Simulation summary

According to r²SCAN, In1 N1 O4 Sr1 (space group P21/c, no. 14) has a calculated density of 4.79 g/cm³, a ΔE vs. competing phases of 112 meV atom⁻¹ and an energy of cohesion of 4.54 eV atom⁻¹. At the r²SCAN level, GaV4O8 (gallium vanadium oxide) (space group C2, no. 5) shows a calculated density of 4.76 g/cm³ and an energy of cohesion of 5.79 eV atom⁻¹. At the r²SCAN level, Nb10Ge7 (niobium germanide) (space group P-31m, no. 162) shows a calculated density of 8.39 g/cm³, an energy of cohesion of 5.90 eV atom⁻¹ and a total density of states (TDOS) at EF of 0.571 per eV per atom. According to r²SCAN, N6 Si1 W3 (space group P-3m1, no. 164) has a calculated density of 10.92 g/cm³, a ΔE vs. competing phases of 165 meV atom⁻¹, an energy of cohesion of 6.30 eV atom⁻¹ and a total density of states (TDOS) at EF of 0.14 per eV per atom. Measurements on Ag3 O4 P1 (P-43n) find a density of 6.4 g/cm³. According to r2SCAN+rVV10, Ag3 O4 P1 (space group C2/c, no. 15) (NM calculation) has a calculated density of 6.41 g/cm³ and an energy of cohesion of 4.31 eV atom⁻¹. As measured, Zn3As2 (α, tetragonal) has a density of 5.66 g/cm³. At the r2SCAN+rVV10 level, Zn3As2 (zinc arsenide) (space group Cmcm, no. 63) (NM calculation) shows a calculated density of 5.68 g/cm³, an energy of cohesion of 2.39 eV atom⁻¹ and a total density of states (TDOS) at EF of 0.057 per eV per atom. According to r2SCAN+rVV10, RuBi2 intermetallic (space group Pnnm, no. 58) has a calculated density of 12.11 g/cm³, an energy of cohesion of 3.87 eV atom⁻¹ and a total density of states (TDOS) at EF of 0.071 per eV per atom. At the r²SCAN level, As16 O41 (space group P1, no. 1) shows a calculated density of 4.41 g/cm³, a ΔE vs. competing phases of 36 meV atom⁻¹ and an energy of cohesion of 3.96 eV atom⁻¹. According to r²SCAN, U2TiC2 (uranium titanium carbide) (space group C2, no. 5) has a calculated density of 13.33 g/cm³, an energy of cohesion of 6.63 eV atom⁻¹ and a total density of states (TDOS) at EF of 0.843 per eV per atom. In experiments on Fe2Mo3O8 (P63mc), the density is 5.96 g/cm³ (kamiokite, measured specific gravity). At the r2SCAN+U level, kamiokite (Fe2Mo3O8) shows a calculated density of 5.98 g/cm³ and a ΔE vs. competing phases of 94 meV atom⁻¹. According to r2SCAN+rVV10, SnSb2Se3S (space group Pnma) has a calculated density of 5.57 g/cm³, a ΔE vs. competing phases of 26 meV atom⁻¹ and an energy of cohesion of 3.22 eV atom⁻¹. At the r2SCAN+rVV10 level, YBiCoS5 (yttrium bismuth cobalt sulfide) (space group P21, no. 4) shows a calculated density of 5.36 g/cm³, a ΔE vs. competing phases of 75 meV atom⁻¹, an energy of cohesion of 4.42 eV atom⁻¹ and a total density of states (TDOS) at EF of 0.05 per eV per atom. At the r²SCAN level, PdSn intermetallic (space group P213, no. 198) (NM calculation) shows a calculated density of 9.99 g/cm³, an energy of cohesion of 4.04 eV atom⁻¹ and a total density of states (TDOS) at EF of 0.167 per eV per atom. According to r2SCAN+rVV10, CaMnS2 (space group C2/c) has a calculated density of 3.30 g/cm³ and an energy of cohesion of 4.69 eV atom⁻¹. In experiments on RhBi2 (α, P21/c), the density is 12.06 g/cm³ (powder, 293 K, annealed at 250 C, immersion in CCl4). According to r2SCAN+rVV10, RhBi2 intermetallic (space group P-1, no. 2) has a calculated density of 11.34 g/cm³, a ΔE vs. competing phases of 19 meV atom⁻¹, an energy of cohesion of 3.85 eV atom⁻¹ and a total density of states (TDOS) at EF of 0.18 per eV per atom. According to GGA-PBEsol, AcCoNi4 intermetallic (space group Cmmm, no. 65) has a calculated density of 10.08 g/cm³, a ΔE vs. competing phases of 44 meV atom⁻¹ and a total density of states (TDOS) at EF of 1.25 per eV per atom. In the lab, BeSO4 (I-4) shows a density of 2.44 g/cm³ (α, tetragonal). According to r²SCAN, α-BeSO4 has a calculated density of 2.50 g/cm³, a ΔE vs. competing phases of -185 meV atom⁻¹ and an energy of cohesion of 5.00 eV atom⁻¹. According to r²SCAN, La2Sc3Ni5 intermetallic (space group P4/nmm, no. 129) has a calculated density of 6.34 g/cm³, a ΔE vs. competing phases of 95 meV atom⁻¹, an energy of cohesion of 4.62 eV atom⁻¹ and a total density of states (TDOS) at EF of 0.87 per eV per atom. At the r²SCAN level, MnZn2As2 (manganese zinc arsenide) (space group P42/nmc, no. 137) shows a calculated density of 5.52 g/cm³, a ΔE vs. competing phases of 19 meV atom⁻¹ and an energy of cohesion of 2.65 eV atom⁻¹. According to r²SCAN, LaYCrO6 (lanthanum yttrium chromium oxide) (space group P1, no. 1) has a calculated density of 5.06 g/cm³, a ΔE vs. competing phases of 17 meV atom⁻¹ and an energy of cohesion of 6.18 eV atom⁻¹. At the SCAN level, Sr3As2 (strontium arsenide) (space group R-3c, no. 167) shows a calculated density of 3.73 g/cm³. At the r²SCAN level, FeCoSi (iron cobalt silicide) (space group C2/m, no. 12) shows a calculated density of 7.38 g/cm³, a ΔE vs. competing phases of 79 meV atom⁻¹, an energy of cohesion of 5.00 eV atom⁻¹ and a total density of states (TDOS) at EF of 0.47 per eV per atom. According to r2SCAN+rVV10, As3 Co1 Cu2 Ge1 (space group Pc, no. 7) has a calculated density of 7.52 g/cm³, a ΔE vs. competing phases of 185 meV atom⁻¹, an energy of cohesion of 3.77 eV atom⁻¹ and a total density of states (TDOS) at EF of 0.22 per eV per atom. According to r²SCAN, ScNbO3 (scandium niobium oxide) (space group Pca21, no. 29) has a calculated density of 5.21 g/cm³, a ΔE vs. competing phases of 20 meV atom⁻¹ and an energy of cohesion of 7.03 eV atom⁻¹.